Simulation summary

According to rev-vdW-DF2, TaF4 adsorbed on the Al-terminated (110) face of Al3Ta after preadsorption of 2.9 C2H5 species per nm² (slab area 1.4 × 10⁻¹⁴ cm² per cell) has a shortest bond from adsorbate Ta to surface Ta of 2.60 Å, a shortest bond from adsorbate Ta to surface Al of 2.98 Å, a shortest bond from adsorbate F to surface Al of 1.97 Å and a longest Ta-F bond length within the adsorbate of 2.03 Å.